DFT results

When F5 Pd1 Rb2 in P4/mmm, no. 123 (pressure: 2.5 GPa) is calculated with DFT-PBEsol, the lowest optical phonon at the zone centre (negative if imaginary) is 66.88 cm⁻¹.

We ran DFT (r2SCAN) on Ca1 O6 Pd2 Sr1 in Amm2, no. 38 and found that its lowest optical phonon at the zone centre (negative if imaginary) is 122.2 cm⁻¹.

We ran DFT (r2SCAN) on NaMgZnBO3Br2 in R3 and found that its lowest optical phonon at the zone centre (negative if imaginary) is 34.18 cm⁻¹, its mean electronic relative permittivity is 2.481, its long-wavelength refractive index (mean over directions) is 1.575 and its birefringence (extraordinary less ordinary index) is 0.021.

We ran DFT-PBEsol on Sr2Fe2OS2H2 in I4/mmm (on the lattice of Sr2Fe2OS2F2) and found that its lowest optical phonon at the zone centre (negative if imaginary) is 41.25 cm⁻¹.

We ran MACE-MPA-0 (machine-learned potential) on WC-type niobium(III) nitride (+3.6% [11-20]/[0001] shear strain) and found that its lowest optical phonon at the zone centre (negative if imaginary) is 504.8 cm⁻¹.

When HfAg2Au in I4/mmm is calculated with DFT-PBEsol, the lowest optical phonon at the zone centre (negative if imaginary) is 102.8 cm⁻¹.

When Ca1 Cd1 S4 Zn2 in Amm2, no. 38 (+0.75% strain applied along the [100] axis) is calculated with DFT (r2SCAN), the lowest optical phonon at the zone centre (negative if imaginary) is 49.69 cm⁻¹, the mean electronic relative permittivity is 5.012 and the long-wavelength refractive index (mean over directions) is 2.239.

We ran hybrid DFT (HSE06) on cubic perovskite strontium ferrate(IV) and found that its lowest optical phonon at the zone centre (negative if imaginary) is 162.2 cm⁻¹.

When La3 O1 Zn1 in Pm-3m, no. 221 (using the MgLa3O cell parameters) is calculated with DFT (r2SCAN), the lowest optical phonon at the zone centre (negative if imaginary) is 57.64 cm⁻¹.

When Co8 Mo1 in I4/mmm, no. 139 is calculated with DFT-PBEsol, the lowest optical phonon at the zone centre (negative if imaginary) is 160.7 cm⁻¹.

We ran DFT (r2SCAN) on Bi1 O1 Se1 in I4/mmm, no. 139 and found that its lowest optical phonon at the zone centre (negative if imaginary) is 48.97 cm⁻¹.

We ran BLYP on H2 Hf1 Se1 in R3m, no. 160 (-2.25% biaxial strain in (0001), no Poisson relaxation) and found that its lowest optical phonon at the zone centre (negative if imaginary) is 163.5 cm⁻¹.

We ran r²SCAN+D3(BJ)-ATM on K1 La1 O2 in P63/mmc, no. 194 and found that its lowest optical phonon at the zone centre (negative if imaginary) is 38.04 cm⁻¹, its mean electronic relative permittivity is 3.475, its long-wavelength refractive index (mean over directions) is 1.864 and its birefringence (extraordinary less ordinary index) is -0.194.

We ran DFT-PBEsol on Ge1 Mn2 Pt1 in P4/mmm, no. 123 (-2.4% strain applied along the [100] axis) and found that its lowest optical phonon at the zone centre (negative if imaginary) is 131.2 cm⁻¹.

When Al1 In1 N4 Sc2 in P3m1, no. 156 is calculated with DFT-PBEsol, the lowest optical phonon at the zone centre (negative if imaginary) is 83.91 cm⁻¹, the mean electronic relative permittivity is 6.438, the long-wavelength refractive index (mean over directions) is 2.537 and the birefringence (extraordinary less ordinary index) is 0.067.

When As2 Hg3 In3 P1 Se3 in Cm, no. 8 is calculated with PET-MAD-S 1.6 (machine-learned potential), the lowest optical phonon at the zone centre (negative if imaginary) is 25.80 cm⁻¹.

We ran DFT-PBEsol on Hf1 O8 Ti1 Zr2 in Pm, no. 6 (+2% (001) biaxial strain) and found that its lowest optical phonon at the zone centre (negative if imaginary) is -122.6 cm⁻¹, its mean electronic relative permittivity is 3.413 and its long-wavelength refractive index (mean over directions) is 1.847.

We ran PET-MAD-S 1.6 (machine-learned potential) on Ag2 Ni1 O4 Pd1 in P2/m, no. 10 (+2% biaxial strain in (001), no Poisson relaxation) and found that its lowest optical phonon at the zone centre (negative if imaginary) is -91.93 cm⁻¹.

When AgScMnCl6 in P312 (on the lattice of KScMnCl6) is calculated with MACE-MPA-0 (machine-learned potential) (remark: doubtful: it relaxed to a cell whose proportions differ from the given one's by over 8%), the lowest optical phonon at the zone centre (negative if imaginary) is -85.00 cm⁻¹.

We ran DFT-PBEsol on Fe1 I4 Na1 in I-4, no. 82 (remark: not the ground state) and found that its lowest optical phonon at the zone centre (negative if imaginary) is 13.80 cm⁻¹.

We ran PET-OMat-S (machine-learned potential) on Ru3CN2 in Amm2 and found that its lowest optical phonon at the zone centre (negative if imaginary) is -151.4 cm⁻¹.

We ran DFT-PBEsol on Nb4InZnC2 in P-6m2 and found that its lowest optical phonon at the zone centre (negative if imaginary) is 68.71 cm⁻¹, its resistivity from phonons at 300 K (in the basal plane) is 28.80 μΩ cm, its resistivity from phonons at 300 K (along c) is 49.94 μΩ cm, its electron-phonon coupling constant λ is 0.318 and its electrons' mean free path at 300 K is 6.589 nm.

When Al1 Au1 Ba2 in Amm2, no. 38 is calculated with MACE-MPA-0 (machine-learned potential), the lowest optical phonon at the zone centre (negative if imaginary) is 24.24 cm⁻¹.

When K3NbS4 in I-43m is calculated with DFT (r2SCAN), the lowest optical phonon at the zone centre (negative if imaginary) is 54.04 cm⁻¹, the mean electronic relative permittivity is 3.716, the long-wavelength refractive index (mean over directions) is 1.928 and the birefringence (extraordinary less ordinary index) is 0.000.

We ran DFT-PBEsol on Co1 Cr1 Nb1 in Imma, no. 74 (pressure: 6 GPa) and found that its lowest optical phonon at the zone centre (negative if imaginary) is 126.9 cm⁻¹.

We ran DFT-PBEsol on Au1 In3 Sr2 in Cm, no. 8 and found that its lowest optical phonon at the zone centre (negative if imaginary) is 57.17 cm⁻¹, its electron-phonon coupling constant λ is 0.366 and its electrons' mean free path at 300 K is 6.370 nm.

When Al1 In3 S4 in Pm-3m, no. 221 is calculated with DFT (LDA), the lowest optical phonon at the zone centre (negative if imaginary) is -95.36 cm⁻¹.

When Ca2 Cl1 In1 O3 in P4/nmm, no. 129 is calculated with r²SCAN+D3(BJ), the lowest optical phonon at the zone centre (negative if imaginary) is -154.4 cm⁻¹, the mean electronic relative permittivity is 3.594 and the long-wavelength refractive index (mean over directions) is 1.896.

When Ba2SH2 in P-3m1 is calculated with DFT-PBEsol, the lowest optical phonon at the zone centre (negative if imaginary) is 72.30 cm⁻¹, the mean electronic relative permittivity is 4.413, the long-wavelength refractive index (mean over directions) is 2.101 and the birefringence (extraordinary less ordinary index) is 0.015.

When Cu2ZnGeTe3S in Cm (+3.6% uniaxial strain along [010], other dimensions held) is calculated with DFT (r2SCAN), the lowest optical phonon at the zone centre (negative if imaginary) is 61.80 cm⁻¹.

We ran DFT-PBEsol on zincblende boron monoarsenide (+5.4% [110]/[001] shear strain) and found that its lowest optical phonon at the zone centre (negative if imaginary) is 666.2 cm⁻¹, its mean lattice thermal conductivity at 300 K is 1133 W/(m K) and its mean lattice thermal conductivity at 300 K with a single isotope of each element is 1303 W/(m K). In experiments on BAs (zincblende, F-43m), the thermal conductivity is 1000 W/(m K) (single crystal, grown by CVT with NH4I).

When K3RbZnAs2 in R3m is calculated with SevenNet-0 (machine-learned potential), the lowest optical phonon at the zone centre (negative if imaginary) is 38.91 cm⁻¹.